According to r²SCAN, YTaON2 (Ama2) has a volume of 12.1 Å³/atom. At the r²SCAN level, hexagonal AlZrPd<sub>2</sub> (No. 194) shows a volume of 17.1 Å³/atom. According to r²SCAN, tetragonal OsNiDySi<sub>2</sub> (No. 119) has a volume of 15.6 Å³/atom. According to r²SCAN, Ba2PdAu (Pmn21) has a volume of 32.2 Å³/atom.